Simulation summary

SnSi4C5 in P3m1 | PET-OMat-S (machine-learned potential) | E_f: 0.06 eV atom⁻¹
Nb6Zn7 in R-3m | LDA | volume per atom: 14.7 A^3/atom
AlLaO3 in P3m1, on the lattice of GdAlO3 | LDA | calculated energy band gap: 2.70 eV [lab value: unstrained AlLaO3 (amorphous): band gap = 5.6 eV]
Sr3Mn2O8 in R-3m | r2SCAN | magnetic moment: 0.31 μB/atom
CdHgS4Zn2 in P3m1, -1% biaxial strain in the (10-10) plane | Stillinger-Weber (force field) | volume per atom: 22.0 A^3/atom
SiTi in Cmmm, -3% uniaxial strain along [001] | PET-OMAD-S (machine-learned potential) | volume per atom: 14.0 A^3/atom
Cd2HgMgTe4 in Cm | r2SCAN | lattice parameter a: 17.13 Å | lattice constant b: 4.627 Å | c-axis lattice parameter: 7.979 Å | density: 5.698 g/cm³ | mean nearest-neighbor separation: 2.821 Å | lattice angle β of the conventional cell: 117.8 degrees
AlBNP in P-6m2, on the lattice of GaBNP | rVV10 | calculated Eg (direct): 0.870 eV
Al2N5Sc3 in R-3m, -4.5% biaxial strain in the (0001) plane | PW91 (remark: doubtful: so small a gap may close between the k-points) | calculated energy band gap: 0.05 eV
B20 RuSi | CHGNet 0.3.0 (machine-learned potential) | volume per atom: 13.1 A^3/atom
rock-salt BrRb, +2% biaxial strain in the (001) plane, other dimensions held | PBEsol | mean nearest-neighbor separation: 3.424 Å | distance from rubidium to the closest atom in its first coordination shell: 3.424 Å | distance from Rb to its farthest first-shell neighbor: 3.492 Å
CdGa2O6Zn2 in R3m | SevenNet-0 (machine-learned potential) | min. optical phonon freq. at Γ (imag. as negative): 42.34 cm^-1
NaMgNdHg in F-43m | PBEsol (remark: not the ground state) | lattice parameter a: 7.476 Å | density: 6.233 g/cm³ | mean nearest-neighbor separation: 3.237 Å
C2Cr3Mn3Zn2 in P-4m2 | PBE | magnetic moment: 1.09 μB/atom
AsNbPTa in Imm2, -1.5% biaxial strain in the (010) plane | PBEsol | lattice parameter a: 3.310 Å | lattice constant b: 3.438 Å | c-axis lattice parameter: 11.29 Å | density: 9.816 g/cm³ | mean nearest-neighbor separation: 2.526 Å | distance from phosphorus to the closest atom in its first coordination shell: 2.492 Å
CdGeO3 in R-3c, +2% biaxial strain in the (0001) plane, other dimensions held | PBEsol | calculated Eg (direct): 0.708 eV